Computed values

HgNaFrTe2 [Cmme]
functional: r²SCAN+rVV10
mean Bader basin volume (Fr): 46.2 Å³
mean Bader basin volume (Na): 10.8 Å³
mean Bader basin volume (Hg): 33.2 Å³
mean Bader basin volume (Te): 53.6 Å³

SnAl2Ga3Ba5 [P-6m2]
functional: r²SCAN
mean Bader basin volume (Ba): 31.8 Å³
mean Bader basin volume (Ga): 27.0 Å³
mean Bader basin volume (Al): 27.9 Å³
mean Bader basin volume (Sn): 63.5 Å³